reaction Ir(EtCp)(cod)* → Ir(cyclo[CCH2CH2CHCHCH2CH2CH])(EtCp)* + H* on Ir(111) precovered with 5.6 NH per nm², 1.61 nm² cell, cod: 1,5-cyclooctadiene by r²SCAN+rVV10//rev-vdW-DF2 (remark: the same calculation in rev-vdW-DF2 missed its lab check on clean surfaces' barriers; the layer has a lower arrangement that the search missed; the layer rearranges into a higher form than its reference, and a lower one may exist; the search may have missed a lower arrangement of the layer; it binds differently on the clean surface) → ΔETS relative to the clean surface (gas-phase reference for both) 1.02 eV
β-ZrF4(100) bearing one additional ZrF4 unit, reaction Zr(py)2* + 4 F* → ZrF4(py)2(g) (py = pyridine) at the added Zr atom (originally bonded to 6 F), surface unit cell of 1.54 nm² by rev-vdW-DF2//r²SCAN+rVV10 (remark: not checked against measurements; a state may be metastable; crowded by its periodic images) → E_des(etch product) 2.27 eV
Ge-substituted GaN (P63mc, N-site dopant fraction 2.08%, dopant density 9.2×10²⁰ cm⁻³), neutral dopants on a regular lattice, r2SCAN cell of the dopant-free crystal, SOC off by LAK on r²SCAN geometries (remark: not checked against measurements; the valence band edge is ill-defined) → calculated mean energy of the minority-spin Ge p level in the gap (above the valence band edge) 1.06 eV, calculated bottom of the minority-spin Ge p level in the gap (above the valence band edge) 0.79 eV, calculated top of the minority-spin Ge p level in the gap (above the valence band edge) 1.24 eV, filling of the minority-spin Ge p level in the gap 66 %, share on Ge of the minority-spin Ge p level in the gap 30 %
BBr3/Mo(110) by r²SCAN+rVV10//rev-vdW-DF2 (remark: the same calculation in rev-vdW-DF2 missed its lab check; some starts fell apart, so it may be short-lived) → adsorption energy E_ads (negative = bound) -0.96 eV, ΔEf (vs. HBr(g), BH3(g), H2(g)) -3.05 eV
the Σ17 (334)[1-10] symmetric tilt grain boundary in bcc W by PBEsol with spin–orbit coupling + Landauer transport (remark: the same calculation in r2SCAN missed its lab check) → RA product 1.37 fΩ m², electron reflection coefficient R (mean) 51.9 %, area-normalized Landauer conductance 0.3796 ×10¹⁵ S/m²
non-crystalline SiO2 on the (010) plane of beta-phase Ga2O3, O atom (bonded to 2 Si at 1.59 to 1.61 Å with an angle of 156°; 1.6 Å into the amorphous SiO2 from the interface) in a stack by r²SCAN ΔSCF on HSE06 geometries (remark: atoms' shifts narrowly missed their lab check; one small model of the interface; includes this model's interface dipole) → O 1s BE shift vs. the mean BE inside β-Ga2O3 1.28 eV
clean Ru(0001), ordered monolayer of the sulfonic acid C18H38O3S (R-SO3H → RSO3* + ½ H2, R = octadecyl) by optB88-vdW on rev-vdW-DF2 geometries (remark: not checked against measurements; a small difference, which magnifies errors) → incremental reaction energy per added molecule (3.17 → 3.97 nm⁻², negative if exothermic) -4.5 eV, incremental reaction energy per added molecule (3.97 → 4.54 nm⁻², negative if exothermic) -4.0 eV
Ti_4 cluster adsorbed on Al(111), no chemical reaction with the support by r²SCAN+rVV10 (remark: this method missed its lab check) → energy of the heaped or upright form less the flat-lying form 0.99 eV
platinum (Pt) (space group Fm-3m), F(i), in the lowest-energy configuration along its migration path by RPBE (remark: the same calculation in PBEsol missed its lab check) → relaxation volume ΔV_rel 17.7 Å^3
monoclinic zirconia, Ni(Zr), best-case growth conditions for incorporation, μ_Ni = -1.31 eV and μ_Zr = -9.04 eV with the elemental standard states as zero by r²SCAN with HSE06 band edges (remark: not checked against measurements) → formation energy with the Fermi level at midgap 1.05 eV
NH2/NH-terminated amorphous Si3N4 (4.3 NH2/nm², 4.3 NH/nm²), reaction Mo(CO)6 → MoC6O6(NH2)* (in which the surface's Si-N bond parts, with what it took from the surface in brackets) at a full inhibitor layer of CF3COOH (bound by CF3COOH + NH2* → C2O2F3* + NH3; 3.4 per nm²), 1.16 nm² surface unit cell by optB88-vdW//r²SCAN+rVV10 (remark: not checked against measurements; its edge-sharing tetrahedra may be unusually reactive; one patch of a glass that a learned potential made; the slab has a lower form) → ETS − E(separated reactants) 1.56 eV, energy barrier with respect to the adsorbed state 2.35 eV, transition-state destabilization by the inhibitor (positive if raised), inhibited minus uninhibited surface at their respective best sites 0.66 eV, ΔE_rxn (separated reactants → adsorbed products) -0.25 eV
reaction SbOF2(g) + e⁻ → SbF2⁺(g) + O⁻(g) + e⁻ by B2GP-PLYP-D3(BJ)//ωB97X-D3(BJ) (remark: not checked against measurements) → thermochemical onset at 0 K 10.33 eV
electron-impact cracking of FeH(CO)3 gas to FeH(CO)2⁺ + CO + 2e⁻ by r²SCAN-D4//ωB97X-D3(BJ) (remark: not checked against measurements; a ground state's spin is unsure; a structure keeps a stray imaginary mode) → thermochemical onset at 0 K 9.79 eV
amorphous SiO2 with 4.1 OH/nm², reaction [C2H3O2]* + MoCl5 → Cl* + [C2H3O2]MoCl4 at a full inhibitor layer of acetic acid (bound by AcOH + OH* → C2H3O2* + H2O; 3.4 per nm²), in-plane cell area 1.45 nm², pressure of the gas 10 Pa by transition-state theory on HSE06-D3(BJ)//r²SCAN+rVV10 (remark: not checked against measurements; one patch of a glass that a learned potential made; the slab has a lower form; with estimated vibrations) → Arrhenius activation energy of the gaseous product's desorption step, 400 °C 0.85 eV, log10[k_des(product) (s⁻¹)] at 400 °C 12.1
rhombohedral perovskite lanthanum aluminate, V(O)–H(i), charge +1, C2 symmetry, local vibrational mode: the highest of 3 by RPBE at r²SCAN's lattice (remark: the H fills the vacancy; rough, as the stretch pulls hard on its neighbours) → vibrational wavenumber in the harmonic approximation using a cell with 80 sites and a single k point 1178 cm⁻¹
clean GaN(10-10) surface, reaction B(C2H5)3(g) → B(C2H5)2* + C2H5* (dissociative adsorption; B(C2H5)2 goes to the N atom and C2H5 to the Ga atom) at two top atoms that surface each other across a trough (bare Ga and bare N), surface cell area 1.32 nm² by HSE06-D3(BJ)//r²SCAN+rVV10 (remark: r2SCAN+rVV10 missed its lab check on barriers) → activation energy with respect to the adsorbed reactant 0.55 eV, saddle-point energy relative to the separated reactants -1.24 eV, Ea,rev 0.81 eV, max(Ej − Ei) over all states i and later states j of the reaction path 0.55 eV
zinc-blende InP (space group F-43m), Ir on In's site by DD-RSH-CAM → nearest-neighbour Ir–P distance, charge state -1 2.28 Å, off-center distance of the Ir dopant, charge state -1 0.13 Å
V_O with added S near the a-SiO2/a-InGaZnO4 interface (model 2), 1.2 angstroms inside the InGaZnO4 (amorphous) from interface 1 by r²SCAN (remark: one site in one model; includes a wider rearrangement of the stack; not checked against measurements) → S binding energy at fixed charge state q = 0 (free-atom reference, positive = bound) 5.18 eV
antipolar Pbca-Hf0.5Zr0.5O2 with 9.38% of the host cations replaced by cobalt and 4.69% of the oxygen sites left vacant to compensate, no applied stress, one SQS realization with cell contents Zr15Hf14Co3O61 by r²SCAN (remark: not checked against measurements) → relative energy (polar Pca2_1 phase = 0) -11.1 meV per formula unit
rutile (titanium dioxide), Gd(Ti), using elemental reference phases for the atomic chemical potentials by r²SCAN with HSE06 band edges (remark: the guest's 4f shell is frozen; not checked against measurements) → formation energy with the Fermi level at midgap 1.37 eV, ground-state defect charge for EF − EV = Eg/2 -1 e
electron-impact cracking of C2H5F gas to CH3CHF⁺ + H + 2e⁻, parent molecule: fluoroethane by CCSD(T)//ωB97X-D3(BJ) → thermochemical onset at 0 K 12.10 eV
a-In–Ga–Zn–O with cation ratio In:Ga:Zn = 4:2:3, metal atom (of those within 4 Å) whose 1s level changes most at interstitial H (charge +1) by HSE06 on r²SCAN geometries (remark: such values missed their lab check, which had only other elements; a learned potential made the glass; some sites aren't minima in HSE06; some sites include a lasting rearrangement of the glass) → mean abs(C_Q) of ¹¹⁵In over 9 sites where the atom is In 211 MHz, smallest absolute ¹¹⁵In quadrupole coupling constant C_Q among 9 sites where the atom is In 42 MHz, max abs(C_Q) for ¹¹⁵In over 9 sites where that atom is In 366 MHz, variability (1 SD) in the magnitude of the ¹¹⁵In QCC (C_Q) across 9 In-occupied sites 94 MHz, absolute value of C_Q(¹¹⁵In), averaged over the 5 sites with 5-fold oxygen coordination 219 MHz, absolute value of C_Q(¹¹⁵In), averaged over the 3 sites with 6-fold oxygen coordination 204 MHz
the gas-phase dissociation Rh(MeCp)(C2H4)⁺ → Rh(MeCp) + C2H4⁺ by ωB97M-V//ωB97X-D3(BJ) (remark: not checked against measurements) → dissociation energy at 0 K 5.54 eV
H-covered 4H-SiC(000-1), reaction NH3(g) + H* → NH2* + H2(g) (exchange with a surface group; the two bonds swap partners) at a surface C atom, 0.98 nm² cell by HSE06-D3(BJ)//r²SCAN+rVV10 (remark: not checked against measurements) → activation energy with respect to the adsorbed reactant 4.74 eV, saddle-point energy relative to the separated reactants 4.59 eV, ΔE‡_rev (adsorbed products) 3.38 eV, overall activation energy, largest rise from any state to a later one, with desorption included 4.74 eV